DFT results

Within RPBE//rev-vdW-DF2, the elementary step H$_2$O* + * → OH* + H* on Mo(111) (remark: not checked against measurements) is found to have a ΔE$_{rxn}$ (species adsorbed separately) of -0.94 eV. the reaction TiI* → Ti* + I* on Si-terminated C54-TiSi2(111) precovered with 8.8 Si per nm² (1.36 nm² cell) was studied in r2SCAN+rVV10//rev-vdW-DF2 (remark: this method puts whole depositions too far uphill), where its ΔE$_{rxn}$ (species adsorbed separately) equals 0.71 eV. The reaction CoCp(CO)2 → C7H4CoO2* + H* (by C-H scission; CoCp(CO)2 = dicarbonyl(cyclopentadienyl)cobalt) on clean tungsten (110) surface (1.13 nm² cell) was studied in optB88-vdW//r2SCAN+rVV10 (remark: not checked against measurements), where its reaction energy with the products still adsorbed, referenced to the separated reactants equals -4.25 eV. Within RPBE//rev-vdW-DF2, the acac-release step BHOC(CH$_3$)(CHC(CH$_3$)(O))* ⟶ acac* + BH* at the Ru(10$\bar{1}$5) surface (acac: acetylacetonate) (remark: not checked against measurements) is found to have a ΔE$_{rxn}$ (species adsorbed separately) of -0.38 eV. The reaction Ru(C6H6)(chd) → Ru(C6H6)* + chd (Ru(C6H6)(chd) = (benzene)(1,3-cyclohexadiene)ruthenium) at a full inhibitor layer of (dimethylamino)trimethylsilane (bound by SiMe3(NMe2) + H* → SiC3H9* + C2H7N; 2.8 per nm²) on amorphous SiO$_2$ surface with an OH density of 4.1 nm⁻² (1.45 nm² cell) was studied in r2SCAN+rVV10 (remark: not checked against measurements; a spectator ligand has slipped on or left its metal; one patch of a glass that a learned potential made; the slab has a lower form), where its reaction energy from the separated reactants to the separated products equals 3.42 eV. The reaction O-[C4H12NSi]* + Hf(NMe2)4 → O-Hf(NMe2)3* + [C4H12NSi]NMe2 (Hf(NMe2)4 = tetrakis(dimethylamido)hafnium) at a full inhibitor layer of bis(dimethylamino)dimethylsilane (bound by SiMe2(NMe2)2 + H* → SiC4H12N* + C2H7N; 1.7 per nm²) on amorphous HfO$_2$ surface with an OH density of 6.7 nm⁻² (1.19 nm² cell) was studied in ωB97M-V//r2SCAN+rVV10 (remark: not checked against measurements; one patch of a glass that a learned potential made; other bonds change too), where its reaction energy with the products still adsorbed, referenced to the separated reactants equals -0.23 eV and its reaction energy from the separated reactants to the separated products equals -0.40 eV. Within optB88-vdW//rev-vdW-DF2, the surface reaction Al(acac)Cl2(ads) → AlCl2(ads) + acac(ads) on IrAl(110) with Al/Ir termination (acac: acetylacetonate) (remark: this method puts whole depositions too far uphill) is found to have a ΔE$_{rxn}$ (species adsorbed separately) of 0.58 eV. Within r2SCAN+rVV10//rev-vdW-DF2, the surface reaction O$_2$_ads → 2 O_ads at the N/Ti-terminated (100) surface of TiN (remark: not checked against measurements) is found to have a ΔE$_{rxn}$ (species adsorbed separately) of -3.39 eV. Within r2SCAN+rVV10//rev-vdW-DF2, the elementary step Al(Me-amd)(C$_2$H$_5$)* → Al(C$_2$H$_5$)* + Me-amd* on the Al/Ni-terminated NiAl (110) facet (Me-amd: N,N'-dimethylacetamidinate) (remark: this method puts whole depositions too far uphill) is found to have a ΔE$_{rxn}$ (species adsorbed separately) of 0.40 eV. the elementary step CHCC(C)CHCHC* + * → CCHCHC(C)CC* + H* on Ir(211) was studied in rev-vdW-DF2 (remark: not checked against measurements), where its ΔE$_{rxn}$ (species adsorbed separately) equals 0.03 eV. The reaction N-H* + SiCl4 → N-SiCl3* + HCl on amorphous Si$_2$N$_2$O surface model with NH$_2$, OH and NH groups at respective areal densities of 1.7, 3.4 and 3.4 nm⁻² (1.18 nm² cell) was studied in rev-vdW-DF2//r2SCAN+rVV10 (remark: not checked against measurements; its edge-sharing tetrahedra may be unusually reactive; one patch of a glass that a learned potential made; the slab has a lower form), where its reaction energy from the separated reactants to the separated products equals -0.04 eV.